First-principles data

- OsAsP [P2/m, No. 10]: r²SCAN+rVV10 density 10.37 g/cm³, energy above competing phases 42 meV/atom, cohesive energy 5.48 eV/atom
- rock-salt VC [Fm-3m]: r²SCAN density 5.84 g/cm³, energy above competing phases 75 meV/atom, states at Fermi level 0.54 per eV per atom; vs observed: density = 5.649 g/cm³ (cubic)
- Y3O [R-3c, No. 167]: r²SCAN+rVV10 density 5.09 g/cm³, energy above competing phases 83 meV/atom, cohesive energy 5.52 eV/atom, states at Fermi level 0.80 per eV per atom
- Mg6Pt [Cmcm, No. 63]: r²SCAN density 3.98 g/cm³, energy above competing phases 7 meV/atom, cohesive energy 2.63 eV/atom, states at Fermi level 0.34 per eV per atom
- Ca2YAu3 [Cmcm]: r²SCAN+rVV10 density 8.70 g/cm³, energy above competing phases 8 meV/atom, cohesive energy 4.22 eV/atom, states at Fermi level 0.48 per eV per atom
- CdGa4P4S [R3m, No. 160]: r²SCAN+rVV10 density 4.35 g/cm³, energy above competing phases 20 meV/atom, cohesive energy 3.62 eV/atom
- Ga2VO4 [P4122]: r²SCAN+U density 5.79 g/cm³, energy above competing phases 35 meV/atom
- Nb4CN3 [R-3m, No. 166]: r²SCAN density 8.07 g/cm³, energy above competing phases 153 meV/atom, cohesive energy 6.98 eV/atom, states at Fermi level 0.37 per eV per atom
- CsPO2S [P-1, No. 2]: r²SCAN+rVV10 density 3.34 g/cm³, energy above competing phases 15 meV/atom, cohesive energy 4.54 eV/atom
- BaZnGeSe4 [Ama2, No. 40]: r²SCAN density 4.78 g/cm³, energy above competing phases -3 meV/atom, cohesive energy 3.62 eV/atom; vs observed: density = 4.897 g/cm³ (orthorhombic, from X-ray cell)
- TiTeSe [P3m1, No. 156]: r²SCAN+D4 density 5.61 g/cm³, energy above competing phases -8 meV/atom, states at Fermi level 0.33 per eV per atom; vs observed: TiTeSe (CdI2 type, P-3m1): density = 5.79 g/cm³ (X-ray diffraction)
- CaAuBi [F-43m, No. 216]: r²SCAN+rVV10 density 9.14 g/cm³, energy above competing phases -95 meV/atom, cohesive energy 3.63 eV/atom, states at Fermi level 0.09 per eV per atom
- BiCoTeO6 [P-31c, No. 163]: r²SCAN density 7.32 g/cm³, energy above competing phases -52 meV/atom, cohesive energy 4.19 eV/atom
- LaCuSe2 [P2_1/c, No. 14]: r²SCAN density 6.40 g/cm³, energy above competing phases -17 meV/atom, cohesive energy 4.76 eV/atom; vs observed: density = 6.65 g/cm³ (monoclinic, X-ray)
- ZrPd2 [I4/mmm, No. 139]: r²SCAN+rVV10 density 9.92 g/cm³, energy above competing phases 16 meV/atom, cohesive energy 5.74 eV/atom, states at Fermi level 0.57 per eV per atom
- CaMg4Zn2 [P4_2/mnm, No. 136]: r²SCAN density 2.85 g/cm³, energy above competing phases 17 meV/atom, cohesive energy 1.82 eV/atom, states at Fermi level 0.55 per eV per atom
- BeZnSn2As4 [I-4, No. 82]: r²SCAN density 5.35 g/cm³, energy above competing phases 5 meV/atom, cohesive energy 3.16 eV/atom
- thallium gallium ditelluride (TlGaTe2) [I4/mcm, No. 140]: r²SCAN+rVV10 density 7.18 g/cm³, energy above competing phases -75 meV/atom, cohesive energy 3.04 eV/atom
- α-LiAlO2 [R-3m]: r²SCAN density 3.42 g/cm³, energy above competing phases -82 meV/atom, cohesive energy 5.68 eV/atom; vs observed: density = 3.401 g/cm³ (α)
- HfZrCN [R3m]: r²SCAN density 9.97 g/cm³, energy above competing phases 8 meV/atom, cohesive energy 7.66 eV/atom, states at Fermi level 0.23 per eV per atom
- GaSi2As [I-42d]: r²SCAN+rVV10 density 3.91 g/cm³, energy above competing phases 223 meV/atom, cohesive energy 3.93 eV/atom
- Ca2GaGe [Amm2, No. 38]: r²SCAN density 3.64 g/cm³, energy above competing phases -7 meV/atom, cohesive energy 3.42 eV/atom, states at Fermi level 0.26 per eV per atom
- Y8Ge5As [I-4, No. 82]: r²SCAN density 5.56 g/cm³, energy above competing phases 28 meV/atom, cohesive energy 5.04 eV/atom, states at Fermi level 0.78 per eV per atom
- MnNiP [Pnma]: r²SCAN density 6.72 g/cm³, energy above competing phases -60 meV/atom, cohesive energy 4.40 eV/atom, states at Fermi level 0.42 per eV per atom
- Ti2CAs [P6_3/mmc, No. 194]: r²SCAN density 5.72 g/cm³, energy above competing phases 13 meV/atom, cohesive energy 5.96 eV/atom, states at Fermi level 0.64 per eV per atom
- Ba3Fe2O5 [Immm, No. 71]: r²SCAN+U density 5.95 g/cm³, energy above competing phases 27 meV/atom
- In2SiTe6 [C2/c, No. 15]: r²SCAN+rVV10 density 5.04 g/cm³, energy above competing phases 121 meV/atom, cohesive energy 2.96 eV/atom
- La3Re2O10 [C2/m]: r²SCAN density 7.88 g/cm³, energy above competing phases -27 meV/atom, cohesive energy 6.51 eV/atom
- LiNbO3-type lithium metatantalate: r²SCAN density 7.45 g/cm³, energy above competing phases -38 meV/atom, cohesive energy 6.56 eV/atom; vs observed: density = 7.451 g/cm³ (trigonal, 293 K)
- Hf3TiO8 [Fmm2, No. 42]: r²SCAN density 9.04 g/cm³, cohesive energy 7.52 eV/atom
- stannite Cu2HgGeTe4 [I-42m, No. 121]: r²SCAN+rVV10 density 6.71 g/cm³, energy above competing phases 1 meV/atom, cohesive energy 3.01 eV/atom, states at Fermi level 0.03 per eV per atom; vs observed: density = 6.783 g/cm³ (stannite, 300 K, X-ray)
- Sr4GeI4 [C2/m, No. 12]: r²SCAN+rVV10 density 4.28 g/cm³, energy above competing phases -18 meV/atom, cohesive energy 3.54 eV/atom